* an isolated pair of neutral Si and Cs atoms, lowest electronic state found: scalar-relativistic r²SCAN highest occupied orbital energy (2 Å apart) -2.96 eV, highest occupied orbital energy (2.2 Å apart) -2.83 eV, highest occupied orbital energy (2.4 Å apart) -2.77 eV, highest occupied orbital energy (2.6 Å apart) -3.01 eV, highest occupied orbital energy (2.8 Å apart) -3.16 eV
* chromium–selenium neutral-atom pair in isolation, lowest-energy electronic state found: scalar-relativistic r²SCAN highest occupied orbital energy (0.25 Å apart) -3.23 eV, highest occupied orbital energy (0.3 Å apart) -3.56 eV, highest occupied orbital energy (0.35 Å apart) -3.65 eV, highest occupied orbital energy (0.4 Å apart) -4.75 eV, highest occupied orbital energy (0.45 Å apart) -4.73 eV, highest occupied orbital energy (0.5 Å apart) -4.62 eV
* nitrogen–arsenic neutral-atom pair in isolation, lowest-energy electronic state found: scalar-relativistic r²SCAN highest occupied orbital energy (0.125 Å apart) -2.94 eV, highest occupied orbital energy (0.15 Å apart) -1.84 eV, highest occupied orbital energy (0.2 Å apart) -2.30 eV, highest occupied orbital energy (0.25 Å apart) -2.65 eV, highest occupied orbital energy (0.3 Å apart) -2.54 eV, highest occupied orbital energy (0.35 Å apart) -2.89 eV
* oxygen–iodine neutral-atom pair in isolation, lowest-energy electronic state found: scalar-relativistic r²SCAN highest occupied orbital energy (1.8 Å apart) -5.96 eV